DFT results

Within r2SCAN, Rh2Te2O6(TeO3) in Cc is found to have a bulk modulus B_0 of 104 GPa. Within DD-r2SCANH with spin-orbit coupling, TlY3F10 in Fm-3m is found to have a calculated bandgap of 8.73 eV. The (101) surface of orthorhombic SnNiLi in Pnma, #62 was studied in r2SCAN (remark: on (101), nearest to Li and Ni), where its dissociative adsorption barrier of gas-phase H2 (r2SCAN) equals 0.03 eV. Within r2SCAN, triclinic Nb9Ta3Cu13O36 in P1, #1 is found to have a formation energy per atom of -2.12 eV/atom.